First-principles data

amorphous SiO2 with 4.1 OH/nm², band of the bend of CH bonded to two C and Ru (mixed with the C-C stretch of CH bonded to two C and Ru; the highest in wavenumber of 3 such; 2 modes per cell) at the reacting site before the step O-H* + O-Ru(EtCp)* → (O)2Ru* + EtCpH (earlier: Ru(EtCp)(dmpd) binds at O-H and loses dmpd as Hdmpd; dmpd = 2,4-dimethylpentadienyl), cell area 1.5 nm²
functional: r²SCAN+rVV10
remark: such values missed their lab check in r2SCAN+rVV10; one small patch, and a learned potential made the glass
minimum harmonic wavenumber among the band's modes: 1220 cm⁻¹
harmonic wavenumber of the highest mode in the band: 1242 cm⁻¹

hydroxylated α-Al2O3(0001), with 15.3 bridging OH per nm², band of the O-H stretch of hydrogen-bonded OH bonded to two Al (the lower in wavenumber of 2 such; 3 modes per cell) at the reacting site before the step O-SiMe3* + ZnEt2 → O-ZnEt* + SiMe3Et (earlier: SiMe3(NMe2) binds at O-H and loses NMe2 as HNMe2), 1.4 nm² cell
functional: r²SCAN+rVV10
remark: such values missed their lab check in r2SCAN+rVV10
minimum harmonic wavenumber among the band's modes: 3588 cm⁻¹
harmonic wavenumber of the highest mode in the band: 3596 cm⁻¹

Si(100)-(2×1), with one H on each dimer atom, band of the antisymmetric N-C stretch of CH3 bonded to N (2 modes per cell) at the reacting site after the step Si-H* + HfCp(NMe2)3 → Si-Hf(C5H5)(NMe2)2* + HNMe2, 1.2 nm² cell
functional: r²SCAN+rVV10
remark: the product may have lower forms
minimum harmonic wavenumber among the band's modes: 1162 cm⁻¹
harmonic wavenumber of the highest mode in the band: 1179 cm⁻¹

clean Mo(110), band of the symmetric C-H stretch of CH3 bonded to C (2 modes per cell) at the reacting site after the step AlMe2(OiPr) → AlMe(OiPr)* + Me*, cell area 1.1 nm²
functional: r²SCAN+rVV10
remark: such values missed their lab check in r2SCAN+rVV10; the product may have lower forms
minimum harmonic wavenumber among the band's modes: 2992 cm⁻¹
harmonic wavenumber of the highest mode in the band: 3008 cm⁻¹

amorphous Si3N4 with 4.3 NH2 and 4.3 NH per nm², band of the Si-N stretch of NH2 bonded to Si (3 modes per cell) at the reacting site before the step N-H* + Hf(NMe2)4 → N-Hf(NMe2)3* + HNMe2, 1.2 nm² cell
functional: r²SCAN+rVV10
remark: such values missed their lab check in r2SCAN+rVV10; one small patch, and a learned potential made the glass
minimum harmonic wavenumber among the band's modes: 820 cm⁻¹
harmonic wavenumber of the highest mode in the band: 835 cm⁻¹

hydroxylated (-111) face of monoclinic-phase HfO2 with singly coordinated OH at 2.3 nm⁻² and bridging OH at 2.3 nm⁻², band of the bend of CH bonded to two C and Hf (mixed with the C-C stretch of CH bonded to two C and Hf; the 4th highest in wavenumber of 6 such; 4 modes per cell) at the reacting site after the step O-H* + HfCp2Cl2 → O-Hf(C5H5)2Cl* + HCl, cell area 1.3 nm²
functional: r²SCAN+rVV10
remark: such values missed their lab check in r2SCAN+rVV10; the product may have lower forms
minimum harmonic wavenumber among the band's modes: 1032 cm⁻¹
harmonic wavenumber of the highest mode in the band: 1045 cm⁻¹